Simulation summary

[ωB97M-V//PBE0-D3(BJ)] gas-phase reaction Ru2Cl8 → 2 RuCl4 (remark: not checked against measurements; a ground state's spin is unsure; spin-contaminated): dissociation enthalpy at 298 K = 82.8 kJ/mol
[r2SCAN+rVV10//rev-vdW-DF2] CO2 adsorbed on Al-terminated RuAl(100) (remark: the same calculation in rev-vdW-DF2 missed its lab check): adsorption energy (negative if bound) = -1.78 eV, formation energy (against H2O(g), CH4(g) and H2(g)) = 0.54 eV
[ωB97X-D3(BJ)] gaseous CH3Si(CH3)2SiH3: dipole moment = 1.33 D
[B2GP-PLYP-D3(BJ)//ωB97X-D3(BJ)] gas-phase dissociation MoO2Cl2(NHMe2) → MoO2Cl(NHMe2) + Cl (remark: not checked against measurements): bond dissociation energy at 0 K = 3.58 eV